Computed values

cubic Li2PdIn (No. 216), neutral In on the Li site (In(Li)) (next to 4 In and 4 Li), 32-atom cell by GGA-PBE → average outward relaxation of the first-neighbor shell around the defect 0.087 Å, largest host-atom relaxation distance 0.100 Å
hexagonal WMoSe4 (No. 187), neutral Mo on the Se site (Mo(Se)) (next to 3 W), 24-atom cell by rVV10 → average outward relaxation of the first-neighbor shell around the defect -0.092 Å, largest host-atom relaxation distance 0.096 Å